Computed values

[LC-ωPBE-D3(BJ)/SMD//B3LYP-D4] the aqueous cleavage of the Si-O bond of Si(CH3)(OH)2-OSiH3 (a cluster model of a low-k organosilicate) by H3PO4, 1 further explicit water, etchant at 1 mol/L, associative path (remark: this method missed its lab check; the change with temperature is unreliable): log10 k (Eyring, per bond, k in s⁻¹, 80 °C, 1 M etchant) = -2.2, log10 k (Eyring, per bond, k in s⁻¹, 160 °C, 1 M etchant) = -1.1